DFT results

Compound & Symmetry & Theory & Result \\
\hline
CsLuMo2O8 & P-3m1, trigonal & r2SCAN shifted to the HSE06 gap & refractive index perpendicular to the c axis at 589 nm 1.81; index of refraction for c-polarized light (589 nm) 1.84 \\
Rb2MnO4 & Pnma, orthorhombic & r2SCAN+U shifted to the HSE06 gap & index of refraction for a-polarized light (589 nm) 2.00; index of refraction along b at a wavelength of 589 nm 2.06; index of refraction for c-polarized light (589 nm) 1.96 \\
C14H10Au2CuN6 & P21/c, monoclinic & r2SCAN+rVV10 shifted to the HSE06 gap & index of refraction for a-polarized light (589 nm) 1.74; index of refraction for c-polarized light (589 nm) 1.79; index of refraction along b at a wavelength of 589 nm 1.84 \\
Li2NpZrO6 & R3, rhombohedral & r2SCAN shifted to the HSE06 gap & refractive index perpendicular to the c axis at 589 nm 2.16; index of refraction for c-polarized light (589 nm) 2.19 \\
BaCrOsO6 & P312, trigonal & r2SCAN shifted to the HSE06 gap & refractive index perpendicular to the c axis at 589 nm 0.83; index of refraction for c-polarized light (589 nm) 2.57 \\
Tb2Se3 & Pnma, orthorhombic & r2SCAN shifted to the HSE06 gap & index of refraction for a-polarized light (589 nm) 3.26; index of refraction along b at a wavelength of 589 nm 3.19; index of refraction for c-polarized light (589 nm) 3.35 \\
KThCl5 & C2/c, monoclinic & r2SCAN+rVV10 shifted to the HSE06 gap & refractive index n for 589 nm light polarised at 17° to the c axis 1.67; index of refraction along b at a wavelength of 589 nm 1.72; refractive index n at 41° from [100] (λ = 589 nm) 1.73 \\
CaB2S4 & Cc, monoclinic & r2SCAN shifted to the HSE06 gap & refractive index n at 41° from [100] (λ = 589 nm) 2.29; index of refraction along b at a wavelength of 589 nm 2.35; refractive index n for 589 nm light polarised at 20° to the c axis 2.38 \\